r²SCAN+rVV10 run on free-standing (112) slab of tetragonal (P42/nmc) HfO2 with 8 cation layers, indexed on a 3.6 × 3.6 × 5.2 Å cell, with 1 × (O added as a peroxide) on each face per 36 Å² cell (remark: not checked against measurements; the k-mesh can miss a band edge) finished: ionization potential (IP) at the face with the higher vacuum level = 6.96 eV, ionisation energy on the lower-vacuum-level side = 5.90 eV, χ (face with higher E_vac) = 3.84 eV, E_EA on the low-vacuum-level side of the slab = 2.78 eV, computed band gap (counting any surface states) = 3.12 eV